First-principles data

1. Si dangling bond with N_3 back-bonding and an added O, near the Si₃N₄/Al₀.₂₅Ga₀.₇₅N interface on the polar faces, 1.0 Å into the amorphous Si3N4 from interface 2, the N face, (000-1), of Al0.25Ga0.75N against Si3N4: TASK (remark: one site in one model; a metastable level in HSE06; a lower structure may be missing; the passivant also bonds to other atoms; its rebonding leaves an atom further out short of a bond; the same calculation in HSE06 missed its lab check) (+1/0) charge transition level above the VBM of Al₀.₂₅Ga₀.₇₅N 2.23 eV